Computed values

MACE-MPA-0 (machine-learned potential) gives low-cristobalite GaPO4 a G_VRH of 24.16 GPa, a Hill-averaged Young's modulus of 47.93 GPa, a Voigt-Reuss-Hill Poisson ratio ν_VRH of -0.008, a longitudinal acoustic velocity (polycrystalline average) of 4.044 km s⁻¹, an aggregate shear-wave velocity V_S of 2.871 km s⁻¹ and a θ_D^el of 371.1 K.